The reaction O-SiH2(NEt2)* + NH2 → O-SiH2(NEtCHMe)* + NH3 (hydrogen abstraction by a radical; following O-H* + SiH2(NEt2)2 → O-SiH2(NEt2)* + HNEt2; the grafted Si is bonded to one O of the surface) on α-cristobalite SiO2(101) with 4.9 single silanols per nm² (1.63 nm² cell) was studied in RPBE//r2SCAN+rVV10 (remark: not checked against measurements; depends by tenths of an eV on whether the radical is hydrogen-bonded; depends on whether the radical takes a hydrogen bond), where its energy barrier relative to the adsorbed reactants equals 0.20 eV.